Calculated properties

According to AM05, RbMg₄Sb₃ (space group P4/mmm) has a formation enthalpy of -0.4 eV atom⁻¹.
At the revTPSS level, Nb₂ZrGeO₈ (space group I4̄2m) (remark: doubtful: it includes the strain energy of another functional's geometry) shows a formation enthalpy of -2.4 eV atom⁻¹.
According to r2SCAN, FePtPdCu (space group F4̄3m) has a formation enthalpy of -0.2 eV atom⁻¹.
At the PBEsol level, Cu2CdGeSe2Te2 (space group Fmm2) shows a formation enthalpy of -0.2 eV atom⁻¹.
At the LDA level, PbN₃Br (space group P2₁/m) (remark: doubtful: it includes the strain energy of another functional's geometry) shows a formation enthalpy of -0.2 eV atom⁻¹.
According to PET-OMAD-S (machine-learned potential), SrP (space group Fm3̄m) has a formation enthalpy of -0.6 eV atom⁻¹.
At the optB88-vdW level, Au₂Al₃Zn (space group Pn3̄m) shows a formation enthalpy of -0.4 eV atom⁻¹.
According to SCAN, copper thiochromite (space group Fd3̄m) (Fd-3m symmetry before optimization) (remark: doubtful: it includes the strain energy of another functional's geometry) has a formation enthalpy of -0.9 eV atom⁻¹.
According to PET-OMAD-S (machine-learned potential), La₂LuScGa₄ (space group P4/mmm) has a formation enthalpy of -0.6 eV atom⁻¹.
At the PBEsol+D3(BJ) level, CuInBr₄ (space group C2/m) shows a formation enthalpy of -0.8 eV atom⁻¹.
According to WC, SrPbCr2O8 (space group I-4m2) (remark: doubtful: it includes the strain energy of another functional's geometry) has a formation enthalpy of -2.1 eV atom⁻¹.
According to LDA, In₃Al₃PSb₅ (space group Pmm2) (remark: doubtful: it includes the strain energy of another functional's geometry) has a formation enthalpy of 0.0 eV atom⁻¹.
According to TM, Ag₂Al (space group C2/c) (remark: doubtful: it includes the strain energy of another functional's geometry) has a formation enthalpy of -0.1 eV atom⁻¹.
According to PET-OMat-S (machine-learned potential), BaAg2GeS3Se (space group P21) has a formation enthalpy of -0.8 eV atom⁻¹.
At the PBEsol level, Pb₂ScBiO₆ (space group Fm3̄m) shows a formation enthalpy of -1.6 eV atom⁻¹.
According to r2SCAN, Cs3SnSb3 (space group Cm) has a formation enthalpy of -0.5 eV atom⁻¹.